First-principles data

Compound & Theory & O-H distance in the transition state (breaking bond) [Å] & Magnitude of the transition state's imaginary frequency (rigid slab) [cm-1] & Net Bader charge on the adsorbate in the transition state [e] & Zero-point correction to the forward barrier [eV] \\
\hline
CH$_{2}$CCHC(CH$_{2}$)OH(ads) → CH$_{2}$CCHC(CH$_{2}$)O(ads) + H(ads) on the Mo(111) surface & rev-vdW-DF2 & 1.25 & 1294 & -1.59 & -0.17 \\